{"compound": "LaMg5Rh6", "space_group": "Cmmm", "method": "DFT (r2SCAN)", "absorption of a small sphere in water (400 to 700 nm) [μm²/μm³]": 20, "absorption of a small sphere in water (700 to 1350 nm) [μm²/μm³]": 5.1}
{"compound": "B2 PrCd", "method": "DFT (r2SCAN)", "absorption of a small sphere in water (400 to 700 nm) [μm²/μm³]": 19, "absorption of a small sphere in water (700 to 1350 nm) [μm²/μm³]": 5.8}